Calculations on the (001) surface of AgZr2 [I4/mmm] (12.1 Å thick film) with DFT (PBE) yield a mean density of states in a window of roughly ±0.2 eV centred on EF of 1.426 states/eV per atom.

With DFT (PBE), we obtain for the (001) surface of B20 NiSi [P2_13] (8.9 Å thick film) a mean density of states in a window of roughly ±0.2 eV centred on EF of 0.330 states/eV per atom.

Calculations on the (110) surface of ordered Ta0.5Nb0.5C [P4/mmm] (4.4 Å thick film) with r2SCAN meta-GGA (remark: doubtful) yield a mean density of states in a window of roughly ±0.2 eV centred on EF of 0.370 states/eV per atom.

Calculations on the (110) surface of CoGeNiSi [Pmm2] (4.4 Å thick film) with DFT-LDA yield a mean density of states in a window of roughly ±0.2 eV centred on EF of 0.987 states/eV per atom.

Calculations on the (010) surface of Ti2Ni2GeSi [P21/m] (3.7 Å film) with r2SCAN meta-GGA yield a mean density of states in a window of roughly ±0.2 eV centred on EF of 0.751 states/eV per atom.

With DFT (PBEsol), we obtain for the (100) surface of BiIn [P4/nmm] (7.3 Å thick film) (remark: doubtful) a mean density of states in a window of roughly ±0.2 eV centred on EF of 0.489 states/eV per atom.

Calculations on the (100) surface of GeSbTi [P4/nmm] (9.2 Å thick film) with DFT (PBEsol) yield a mean density of states in a window of roughly ±0.2 eV centred on EF of 0.713 states/eV per atom.

With DFT (PBE), we obtain for a film with its surfaces parallel to the (001) planes of Cu4Pt (~13 Å thick ({110} of the parent cubic lattice), outermost Cu replaced by Ag) a mean density of states in a window of roughly ±0.2 eV centred on EF of 0.414 states/eV per atom.

With DFT (PBE), we obtain for the (010) surface of CGe4Si3Sn2 [Imm2] (4.0 Å thick film) (remark: doubtful) a mean density of states in a window of roughly ±0.2 eV centred on EF of 0.343 states/eV per atom.

Calculations on a film with its surfaces parallel to the (110) planes of AlCuIn (approximately 9 Å thick, with Tl on the outermost In sites) with DFT (PBEsol) (remark: doubtful) yield a mean density of states in a window of roughly ±0.2 eV centred on EF of 0.467 states/eV per atom.

Calculations on an isolated sheet of NbSeTe [P6_3mc] (layer count 3) with DFT (PBE) yield a mean density of states in a window of roughly ±0.2 eV centred on EF of 1.014 states/eV per atom.

With DFT (PBEsol), we obtain for the (100) surface of Mn2Fe3 [C2/m] (10.4 Å film) (remark: doubtful) a mean density of states in a window of roughly ±0.2 eV centred on EF of 1.604 states/eV per atom.

With DFT (PBEsol), we obtain for B11 AgZr a mean density of states in a window of roughly ±0.2 eV centred on EF of 0.558 states/eV per atom and an avg. Fermi velocity vF of 4.963 10⁵ m/s.

With DFT (PBEsol), we obtain for the (0001) surface of rhombohedral Sb [R-3m] (11.1 Å thick film) (remark: doubtful) a mean density of states in a window of roughly ±0.2 eV centred on EF of 0.075 states/eV per atom.

Calculations on B2CoMnNi2 [Fmm2] with DFT (PBEsol) yield a mean density of states in a window of roughly ±0.2 eV centred on EF of 0.843 states/eV per atom, a spin polarisation in the vicinity of the Fermi level of -10.40 % and a maximum local spin moment of 1.773 μB.

Calculations on the (11-20) surface of CrNi3 [P-6m2] (4.9 Å thick film) with DFT (PBEsol) (remark: doubtful) yield a mean density of states in a window of roughly ±0.2 eV centred on EF of 1.631 states/eV per atom, a spin polarisation in the vicinity of the Fermi level of -33.91 % and a maximum local spin moment of 2.185 μB.